Simulation summary

Calculations on SrTh2Te5 in I4/mcm with HSE06 (remark: without spin-orbit coupling) yield a calculated energy gap of 0.41 eV.

With r²SCAN+rVV10, we obtain for Pt2InTe3 in P-3m1 a heat of formation of -0.48 eV/atom.

With optB86b-vdW, we obtain for hexagonal AlScCO in P6₃mc a heat of formation of -1.86 eV/atom.

Calculations on monoclinic SbS₂ in P2₁ with r²SCAN+rVV10 yield an incompressibility of 20 GPa.

With r2SCAN, we obtain for tetragonal In₅AgLa in P4/mmm a 300 K resistivity of 8-nm-wide square nanowires calculated with the r²SCAN functional of 38.0 μΩ cm.

Calculations on orthorhombic Al₂Ga₂Sb₂O₉ in Pbam with r²SCAN+U yield a total magnetic moment per atom of 0.00 Bohr magnetons per atom.

Calculations on orthorhombic Ir₂S₃ in Pbcn (wavelength: 940, thickness: 600, diameter: 5, bias: 1.2, gap: G0W0, bands: hse06) with a photodiode's simulation (drift-diffusion, with G0W0's gap, HSE06's carriers and r²SCAN+rVV10's spectrum) (remark: for evenly absorbed light, since the calculation absorbs none) yield a photodetector bandwidth of 37.05 GHz and a saturation current density J_sat of 23280.1 A/cm².

Calculations on trigonal Cs₃TlS₂O₈ in P3̄m1 with r2SCAN yield a total magnetic moment per atom of 0.00 Bohr magnetons per atom.